| Compound | Symmetry | Case | Method | Remark | Substitution energy E$_{sub}$ [eV] |
|---|---|---|---|---|---|
| Ag$_5$InSn | P4/mmm | Ge replacing Sn, site fraction 1/4 | PET-OMat-S (machine-learned potential) | doubtful: it relaxed to a cell whose proportions differ from the given one's by over 8% | 0.42 |
| La2SiO5 | P21/c | Bi substituting for Si, 1 in 4 | vdW-DF-C09 | doubtful: it includes the strain energy of another functional's geometry | 7.97 |